Q: What does vdW-DF-cx give for Cs1 S2 V1 (No. 15)?
A: The net magnetic moment μ is 0.1 μB/atom.

Task: estimate the HISS result for Ru4 V1 Zr3 (No. 229).
Answer: net magnetic moment μ 0.3 μB/atom